Computed values

an amorphous SiO2/HfO2 stack with an oxide layer whose cations are 75% phosphorus and 25% germanium was studied in DFT (r2SCAN) (remark: a learned potential made the glass), where its formation energy per cation from the crystalline oxide equals -0.499 eV.